First-principles data

* Bi2SSeTe (space group P21/m): r²SCAN (remark: doubtful: it includes the strain energy of another functional's geometry) energy relative to the R3m order with 100% unlike pairs 0.184 meV/atom